{"compound": "Cd3SeS2", "space_group": "Fdd2", "method": "r2SCAN+rVV10", "calculated band gap E_g [eV]": 1.3}
{"compound": "Mg4VO5", "space_group": "I4/m, tetragonal", "method": "r2SCAN+U+rVV10", "calculated band gap E_g [eV]": 2.5}
{"compound": "BiRhTe", "space_group": "P213", "method": "r2SCANh", "calculated band gap E_g [eV]": 0.5}
{"compound": "NaNb2TeSe3", "space_group": "P3m1", "method": "r2SCAN+rVV10", "calculated band gap E_g [eV]": 0.0}
{"compound": "K2O2", "space_group": "Cmce, orthorhombic", "method": "HSE", "calculated band gap E_g [eV]": 4.1}
{"compound": "EuZnIn2Sn", "space_group": "I4mm, tetragonal", "method": "r2SCAN+rVV10", "calculated band gap E_g [eV]": 0.0}
{"compound": "Al5Sb3Te3", "space_group": "Pmm2", "method": "HSE06 with spin-orbit coupling", "calculated band gap E_g [eV]": 1.4}
{"compound": "Ba7CaGe8O24", "space_group": "P1, triclinic", "method": "HSE", "calculated band gap E_g [eV]": 5.4}